DFT results

SrLaCuTe3(0 1 0) (space group P2_1/m), 6.6 Å film; DFT-r2SCAN; CBM depth below vacuum: 3.3 eV
La3NPSb (space group P21/m); DFT-PBEsol; Voigt–Reuss–Hill shear modulus: 26.06 GPa; E_Hill: 63.99 GPa; νH: 0.228; longitudinal wave speed cL in a polycrystal: 3.658 km s⁻¹; polycrystalline transverse sound velocity: 2.172 km s⁻¹; Debye temperature (elastic): 232.5 K
LaAuZn2In(1 0 0) (space group I-4m2), 4.4 Å film; AM05 (remark: doubtful); electronic density of states near the Fermi level (within about 0.2 eV): 0.686 states/eV per atom
Cs2Ni3S4(1 1 0) (space group Fmmm), 7.6 Å film; PBEsol+DMFT; largest lasting magnetic moment of any d shell in the paramagnetic regime: 0.969 μ_B; maximum instantaneous local moment of a d shell: 1.104 μ_B
Pb2CGe (space group R3m); DFT-PBEsol; calculated band gap: 0.0 eV
Ta2MoN3 (space group P-6m2), substitutional carbon on the nitrogen site (CN) (next to 6 Ta), 1 in 12; HISS; electronic density of states near the Fermi level (within about 0.4 eV): 0.167 states/eV per atom
YTaGe (space group P4/nmm); vdW-DF3-opt1; calculated band gap: 0.0 eV
Cs2Tl3Cl5(0 1 0) (space group C2/m), 6.8 Å film; DFT-HSE06; average nearest-neighbor distance: 3.075 Å; extent of the slab's atomic coordinates along the surface normal: 5.318 Å; shortest interatomic distance d_min: 2.862 Å
ScZn2 (space group P6_3/mmc), neutral scandium monovacancy (VSc), 36-atom cell; DFT-HSE06; electronic density of states near the Fermi level (within about 0.4 eV): 0.513 states/eV per atom
Ti2Sn(0 0 1) (space group Cmcm), 11.1 Å film; DFT-PBEsol; WF: 4.2 eV
Ti10PdSb5 (space group C2), neutral palladium on the titanium site (PdTi) (6-fold site), 32-atom cell, from the pure elements; DFT-PBEsol; ΔEf: 0.5 eV
Mg2HfSnO6 (space group R3), neutral hafnium on the tin site (HfSn), 40-atom cell, from the pure elements; DFT-r2SCAN; ΔEf: -5.7 eV
GeSb4STe6 (space group P-3m1), substitutional mercury on the antimony site (HgSb) (next to 6 Te), 1 in 16; AK13; calculated widest band gap in the vicinity of the Fermi level: 0.569 eV; calculated energy gap between occupied and unoccupied states: 0.000 eV
Nb7Rh (space group R-3m), neutral Rh-on-Nb antisite (site 1 of 3), 32-atom cell; DFT (LDA); electronic density of states near the Fermi level (within about 0.4 eV): 0.905 states/eV per atom
ζ′-Au5Sn, substitutional cobalt on the tin site (CoSn), 1 in 4; rev-vdW-DF2 (remark: doubtful); electronic density of states near the Fermi level (within about 0.4 eV): 0.453 states/eV per atom
MnCo2Ge (space group Fm-3m), Be substituting for Mn, 1 in 8; PBEsol+DMFT; largest lasting magnetic moment of any d shell in the paramagnetic regime: 3.380 μ_B; maximum instantaneous local moment of a d shell: 3.567 μ_B
Y2Ni2Te(11-20) (space group P-6m2), 4.0 Å film; DFT-HSE06; electronic density of states near the Fermi level (within about 0.2 eV): 0.493 states/eV per atom
MgCu5(1 0 0) (space group C2/m), 15.5 Å film; DFT-PBEsol; specific surface energy: 1.8 J/m2
β′-TiCu4; EAM (force field); V/N: 13 Å³ per atom
ordered Ta0.1Nb0.9(1 1 0) (space group P4/mmm), 4.6 Å film; DFT-r2SCAN; average nearest-neighbor distance: 2.694 Å; extent of the slab's atomic coordinates along the surface normal: 2.288 Å; shortest interatomic distance d_min: 2.687 Å
Al5PAsSb3 (space group R3m), neutral aluminum monovacancy (VAl) (next to 4 Sb), 40-atom cell, from the pure elements; DFT-PBEsol (remark: doubtful); ΔEf: 1.9 eV
FeAuZn (space group P4/nmm); SevenNet-l3i5 (machine-learned potential) (remark: doubtful: it relaxed to a cell whose proportions differ from the given one's by over 8%; without LO-TO splitting); top zone-centre optical mode: 240 cm^-1
CdHg2Zn5S8 (space group P3m1); r2SCAN+D3(BJ)-ATM; calculated widest band gap in the vicinity of the Fermi level: 0.812 eV; calculated energy gap between occupied and unoccupied states: 0.812 eV
TaW2N3 (space group P3m1), neutral W vacancy (site 3 of 4), 48-atom cell; DFT-HSE06; electronic density of states near the Fermi level (within about 0.4 eV): 0.353 states/eV per atom